{"compound": "LaPdIn2", "space_group": "Cmcm", "method": "r²SCAN", "formation energy of the most stable exchange antisite pair [eV]": 0.59}
{"compound": "Gd1 Hg2 Sn1", "space_group": "Fm-3m", "method": "r²SCAN", "maximum atomic magnetic moment μ_max [Bohr magnetons]": 7.10, "net magnetization [T]": 0.00, "absolute DOS spin polarization at EF [%]": 0.00, "energy of the lowest non-ferromagnetic order relative to the ferromagnetic state [meV per magnetic atom]": -8}